Computed values

amorphous 1:4:1 indium-gallium-zinc oxide, O atom (bonded to 2 In and 2 Ga; 3.51 Å from the defect) at interstitial H (charge +1; as a hydroxyl; nearest metals Zn at 2.4 Å, In at 2.7 Å, In at 2.8 Å, Zn at 2.9 Å and Ga at 3.2 Å)
functional: HSE06 on r2SCAN geometries
remark: such values missed their lab check; a learned potential made the glass
¹⁷O C_Q: 1.77 MHz

a-GaZnO (Ga:Zn = 5:1), O atom (bonded to 4 Ga at 1.85 to 2.18 Å), sample 4, generated by quenching, no defect introduced
functional: LAK on r2SCAN geometries
remark: such values missed their lab check; a learned potential made the glass
¹⁷O C_Q: 4.03 MHz

amorphous form of Ga2O3, O atom (bonded to 2 Ga; 2.78 Å from the defect) at interstitial H (charge -1; as H on metal; nearest metals Ga at 1.6 Å, Ga at 2.0 Å, Ga at 3.1 Å, Ga at 3.6 Å and Ga at 3.6 Å)
functional: LAK on r2SCAN geometries
remark: such values missed their lab check; a learned potential made the glass; usually not the lowest form at this charge; the sign means little, as η is near 1
¹⁷O C_Q: -4.42 MHz

a-InZnO (In:Zn = 1:5), O atom (bonded to 4 Zn; 3.83 Å from the defect) at interstitial H (charge -1; as a hydroxyl; nearest metals Zn at 2.4 Å, Zn at 2.5 Å, Zn at 2.7 Å, Zn at 2.8 Å and In at 2.8 Å)
functional: HSE06 on r2SCAN geometries
remark: such values missed their lab check; a learned potential made the glass; it may ionize in a larger cell; metals trap two of the electrons, and in HSE06 such forms are almost never as stable as charge +1; includes a lasting rearrangement of the glass
¹⁷O C_Q: 3.22 MHz

amorphous 2:3:1 indium-gallium-zinc oxide, O atom (bonded to 2 In and 1 Ga; 2.58 Å from the defect) at an O vacancy with one H 2.0 Å away (charge -1; as H on metal; the missing O was bonded to 1 In and 2 Ga; the metals nearest to the vacant site are In at 1.5 Å, Ga at 2.0 Å, Ga at 2.6 Å, Zn at 3.3 Å and Ga at 3.4 Å)
functional: LAK on r2SCAN geometries
remark: such values missed their lab check; a learned potential made the glass; it may ionize in a larger cell; metals trap two of the electrons, and in HSE06 such forms are almost never as stable as charge +1
¹⁷O C_Q: 4.67 MHz

a-InGaO (In:Ga = 2:1), O atom (bonded to 2 In and 1 Ga; 3.14 Å from the defect) at an O vacancy (charge +2; the missing O was bonded to 3 In; nearest metals In at 2.2 Å, In at 2.3 Å, In at 2.5 Å, In at 3.4 Å and In at 3.4 Å)
functional: DFT-r2SCAN
remark: such values missed their lab check; a learned potential made the glass
¹⁷O C_Q: 5.75 MHz
EFG tensor asymmetry: 0.74

a-InZnO (In:Zn = 5:1), O atom (bonded to 4 In; 2.48 Å from the defect) at an O vacancy (charge +2; the missing O was bonded to 3 In; nearest metals In at 1.9 Å, In at 2.0 Å, In at 2.2 Å, In at 3.7 Å and In at 3.9 Å)
functional: HSE06 on r2SCAN geometries
remark: such values missed their lab check; a learned potential made the glass
¹⁷O C_Q: 2.68 MHz

amorphous 4:1:1 indium-gallium-zinc oxide, O atom (bonded to 5 In; 3.30 Å from the defect) at interstitial H (charge +1; as a hydroxyl; nearest metals Ga at 2.6 Å, In at 2.6 Å, In at 2.8 Å, In at 3.0 Å and In at 3.3 Å)
functional: HSE06 on r2SCAN geometries
remark: such values missed their lab check; a learned potential made the glass; the structure isn't a minimum in HSE06; includes a lasting rearrangement of the glass
¹⁷O C_Q: 1.72 MHz

a-GaZnO (Ga:Zn = 2:1), O atom (bonded to 2 Ga and 2 Zn at 1.91 to 2.08 Å), sample 5, generated by quenching, no defect introduced
functional: LAK on r2SCAN geometries
remark: such values missed their lab check; a learned potential made the glass; the sign means little, as η is near 1
¹⁷O C_Q: 1.79 MHz

a-InZnO (In:Zn = 1:2), O atom (bonded to 4 In at 2.22 to 2.47 Å), sample 7, generated by quenching, no defect introduced
functional: LAK on r2SCAN geometries
remark: such values missed their lab check; a learned potential made the glass
¹⁷O C_Q: -1.85 MHz

amorphous 5:1:6 indium-gallium-zinc oxide, O atom (bonded to 1 In and 3 Zn at 1.93 to 2.15 Å), sample 6, generated by quenching, no defect introduced
functional: r2SCAN with semicore states
remark: such values missed their lab check; a learned potential made the glass
¹⁷O C_Q: -1.72 MHz

amorphous 3:2:1 indium-gallium-zinc oxide, O atom (bonded to 2 In and 1 Ga; 2.99 Å from the defect) at an O vacancy (charge 0; the missing O was bonded to 2 In and 1 Ga; nearest metals In at 1.7 Å, In at 1.9 Å, Ga at 2.6 Å, Ga at 3.1 Å and Ga at 3.4 Å)
functional: HSE06 on r2SCAN geometries
remark: such values missed their lab check; a learned potential made the glass
¹⁷O C_Q: 5.07 MHz